Calculated properties

| formula | symmetry | theory | calculated band gap [eV] |
|---|---|---|---|
| N2NaNb | R-3m, No. 166 | DFT (PBEsol) | 1.00 |